When CsTaS3 (P6_3mc, no. 186) is calculated with DD-r²SCANH with spin-orbit coupling, the DD-r²SCANH E_g(min. direct) − E_g(fundamental) is 0.00 eV.

We ran DD-r²SCANH with spin-orbit coupling on ordered Mg0.8Cd0.2S (I4/mmm, no. 139) and found that its DD-r²SCANH E_g(min. direct) − E_g(fundamental) is 0.92 eV.

When BiThO3F (P4/nmm, no. 129) is calculated with DD-r²SCANH with spin-orbit coupling, the DD-r²SCANH E_g(min. direct) − E_g(fundamental) is 0.49 eV.

We ran DD-r²SCANH with spin-orbit coupling on ordered FeSe0.5S1.5 (P2_1, no. 4) and found that its DD-r²SCANH E_g(min. direct) − E_g(fundamental) is 0.00 eV.